DFT (PBEsol) run on θ-TaN in P-6m2, O substituting for N, 1 in 18 finished: unit-cell parameter a = 2.923 Å, cell parameter along the c axis = 2.874 Å, avg. dopant–NN distance (6 neighbors) = 2.240 Å, change in average atomic volume = 0.097 %
PET-OMat-S (machine-learned potential) run on B2 HfRu in Pm-3m, (110) surface, 13.6 Å film finished: surface energy γ = 2.17 J m-2
DFT (PBE) run on SnGeSeTe in R3m, (11-20) surface, 19.1 Å film finished: VBM depth below vacuum = 4.64 eV
revPBE run on rhombohedral InGaPAs in R3m, rhombohedral, Cd-for-Ga substitution, 25% Cd finished: computed E_LUMO − E_HOMO = 0.000 eV